1. Zr6CN5 (space group C2/m, monoclinic), under biaxial strain of +1.5% in the (010) plane, other dimensions fixed: PBE avg. NN distance r_NN 2.308 Å, smallest first-neighbour distance of carbon 2.308 Å, longest C bond length in the first coordination shell 2.322 Å
2. In5GaN6 (space group P31m, trigonal), uniaxial ε_[1-100] = +3%, ε_⊥ = 0: LDA avg. NN distance r_NN 2.069 Å, smallest first-neighbour distance of indium 2.138 Å, longest In bond length in the first coordination shell 2.195 Å
3. HfTi2VO8 (space group Pmmm, orthorhombic), sheared by +1.8% between the [010] and [001] axes: PBE avg. NN distance r_NN 1.971 Å, smallest first-neighbour distance of titanium 1.943 Å, longest Ti bond length in the first coordination shell 2.052 Å
4. MgCd2O3 (space group P-3m1, trigonal), under biaxial strain of +2% in the (0001) plane, other dimensions fixed: PBE avg. NN distance r_NN 2.307 Å, smallest first-neighbour distance of cadmium 2.387 Å, longest Cd bond length in the first coordination shell 2.413 Å
5. ordered In0.8Al0.2P (space group R3m, rhombohedral), under biaxial strain of -3% in the (0001) plane, other dimensions fixed: PBE avg. NN distance r_NN 2.465 Å, smallest first-neighbour distance of indium 2.504 Å, longest In bond length in the first coordination shell 2.553 Å
6. PbLi2Sn (space group Fm-3m, cubic), sheared by +1.5% between the [110] and [001] axes: PBE avg. NN distance r_NN 3.017 Å, smallest first-neighbour distance of lithium 3.016 Å, longest Li bond length in the first coordination shell 3.065 Å
7. MnFeCo6 (space group P4/mmm): PBE avg. NN distance r_NN 2.495 Å, a-axis length 3.542 Å, mean Co-site bond distance (CN = 12) 2.505 Å
8. NbReS4, sheet: PBE avg. NN distance r_NN 2.410 Å, vertical distance between the top and bottom atoms 3.197 Å, a-axis length 3.210 Å, unit-cell parameter b 5.565 Å, mean Nb-site bond distance (CN = 6) 2.461 Å
9. Hf2ZrCN2 (space group I4/mmm), -2.4% biaxial strain in the (001) plane, other dimensions held: PBE avg. NN distance r_NN 2.241 Å, smallest first-neighbour distance of carbon 2.239 Å, longest C bond length in the first coordination shell 2.259 Å
10. ScGa4Al3N8 (space group Pm, monoclinic), uniaxial ε_[100] = -3%, ε_⊥ = 0: r²SCAN avg. NN distance r_NN 1.904 Å, smallest first-neighbour distance of scandium 2.000 Å, longest Sc bond length in the first coordination shell 2.103 Å
11. LiGdOS (space group P4/nmm, tetragonal), under biaxial strain of +1% in the (001) plane, other dimensions fixed: PBE avg. NN distance r_NN 2.361 Å, smallest first-neighbour distance of sulfur 2.444 Å, longest S bond length in the first coordination shell 2.444 Å
12. PbSrZr2O6 (space group R3m, rhombohedral), lattice parameters set to PbCaZr2O6 values: PBEsol avg. NN distance r_NN 2.129 Å, mean Sr-site bond distance (CN = 3) 2.603 Å